Calculated properties

r2SCAN+rVV10 predicts that the band of the bend of CH bonded to two C and O (mixed with the umbrella of CH3 bonded to C; 6 modes per cell) at the reacting site after the step O-H* + Hf(OiPr)4 → O-Hf(OiPr)3* + iPrOH on low-cristobalite SiO2(101) (single-silanol coverage: 4.9 nm⁻²) (1.6 nm² cell) (remark: such values missed their lab check in r2SCAN+rVV10; the product may have lower forms) has a harmonic wavenumber (intensity-weighted mean) of 1360 cm-1 and a harmonic wavenumber with D in place of H of 1012 cm-1. r2SCAN+rVV10 predicts that the band of the antisymmetric Si-O stretch of O bonded to Ga and Si (one mode per cell) at the reacting site after the step O-H* + O-Si(SiCl3)Cl2* → (O)2Si(SiCl3)Cl* + HCl (earlier: Si2Cl6 binds at O-H and loses Cl as HCl; SiCl3 = trichlorosilyl) on amorphous InGaZnO4 with 6.9 OH/nm² (1.2 nm² cell) (remark: such values missed their lab check in r2SCAN+rVV10; one small patch, and a learned potential made the glass; the product may have lower forms) has a harmonic wavenumber of 1014 cm-1 and a harmonic wavenumber with D in place of H of 1014 cm-1. rev-vdW-DF2 gives the band of the antisymmetric Si-N stretch of N bonded to Hf and two Si (one mode per cell) at the reacting site after the step N-H* + N-HfCl3* → (N)2HfCl2* + HCl (earlier: HfCl4 binds at N-H and loses Cl as HCl) on β-Si3N4(0001) (NH2: 6.0 nm⁻², NH: 6.0 nm⁻²) (1.5 nm² cell) (remark: such values missed their lab check in r2SCAN+rVV10; the product may have lower forms) a harmonic wavenumber of 1072 cm-1. DFT-PBEsol gives the band of the bend of OH bonded to Al (the higher in wavenumber of 2 such; one mode per cell) at the reacting site after the step O-H* + HfCl4 → O-HfCl3* + HCl on OH-terminated α-Al2O3(1-102) with 4.1 terminal OH nm⁻² and 4.1 bridging OH nm⁻² (1.2 nm² cell) (remark: such values missed their lab check in r2SCAN+rVV10; the product may have lower forms; less sure, as it couples to atoms that were held) a harmonic wavenumber of 799 cm-1. r2SCAN+rVV10 predicts that a gain peak (mostly the antisymmetric deformation of CH3 bonded to C) in the infrared difference spectrum (after less before, reacting groups only, field normal to the surface, 20 cm-1 line width) of the step Pt(MeCp)Me3 → Pt(MeCp)Me2* + Me* on (2×2)-O/Ru(0001), 0.25 ML in hcp hollow sites (1.0 nm² cell) (remark: such values missed their lab check in r2SCAN+rVV10; the product may have lower forms) has a harmonic wavenumber of 1475 cm-1. r2SCAN+rVV10 gives a gain peak (mostly the S-H stretch of weakly hydrogen-bonded SH2 bonded to Zn; the lower in wavenumber of 2 such) in the infrared difference spectrum (after less before, reacting groups only, field normal to the surface, 20 cm-1 line width) of the step S-H* + MoO2Cl2 → S-MoO2Cl* + HCl on zinc-blende ZnS(110) slab bearing two intact H2S, one SH and one H for every three surface Zn atoms (1.2 nm² cell) (remark: the product may have lower forms) a harmonic wavenumber of 2403 cm-1. r2SCAN+rVV10 predicts that the band of the rock of CH3 bonded to C (mixed with the wag of CH2 bonded to C and Zn; the 2nd highest in wavenumber of 3 such; one mode per cell) at the reacting site before the step ZnEt* → Zn* + Et* (earlier: ZnEt2 dissociates at its bond to Et) on pristine Ir(111) slab (1.0 nm² cell) (remark: such values missed their lab check in r2SCAN+rVV10; noisy force constants) has a harmonic wavenumber of 1135 cm-1 and a harmonic wavenumber with D in place of H of 938 cm-1. RPBE at r2SCAN's lattice gives the B–Li complex (B_Ga–Li_i) in wurtzite gallium(III) nitride [P6_3mc] (charge +1, Cs symmetry, local vibrational mode: the 2nd highest of 9) (remark: may lie within the host's longitudinal optical band) a harmonic wavenumber of 766 cm-1.